{"compound": "gas-phase ligand-exchange reaction TaH₃Cl₂ + AlH₃ → TaH₄Cl + AlH₂Cl", "method": "ωB97X-D3(BJ)", "first reactant's reacting Ta–Cl bond length [Å]": 2.26, "Ta-Cl Mayer BO (reacting bond, reactant 1)": 1.21, "Hirshfeld partial charge on the Ta atom of the first reactant [e]": 0.52, "Al–H bond length (reacting bond, second reactant) [Å]": 1.59, "MBO of the reacting Al–H bond in reactant 2": 0.95, "Hirshfeld partial charge on the Al atom of the second reactant [e]": 0.49}
{"compound": "TaCl₅ + SiHCl → Ta(SiHCl₂)Cl₄ (insertion, gas phase)", "method": "ωB97X-D3(BJ)", "first reactant's reacting Ta–Cl bond length [Å]": 2.27, "Ta-Cl Mayer BO (reacting bond, reactant 1)": 1.22, "Hirshfeld partial charge on the Ta atom of the first reactant [e]": 0.61}